DFT results

According to r2SCAN+rVV10, the added Ga atom (originally bonded to 6 F) carrying 1 OCH3 (the surface has 1 F fewer) on GaF3(01-12) with one added GaF3 unit (2.01 nm² cell) (remark: a state may be metastable) has a Ga Bader charge of 2.14 e, a total Bader charge of the ligands of -0.57 e, a Δz of the Ga atom (positive outward) of -0.01 Å, a shortest surface bond of the Ga atom of 1.91 Å and a residual coordination number of the Ga atom to the surface of 4.